1. Au3In on Ga2AsSb(001): r²SCAN interface energy 0.28 J m-2